| crystal | method | remark | molar reaction enthalpy ΔrH at T = 298 K [kJ/mol] |
|---|---|---|---|
| gas-phase reaction between NbBr₅ and SiF₂ yielding the insertion product Nb(SiBrF₂)Br₄ | PBE0-D3(BJ)//ωB97X-D3(BJ) | the same calculation in ωB97M-V missed its lab check on transition metals' reaction enthalpies | -146.2 |